DFT results

* tetragonal Ni5Co3 (I-4m2), lattice fixed to that of Rh3Ni5: DFT-PBEsol bulk modulus 128 GPa
* tetragonal NiBa2O3F (P4/nmm): DFT-HSE06 bulk modulus 85 GPa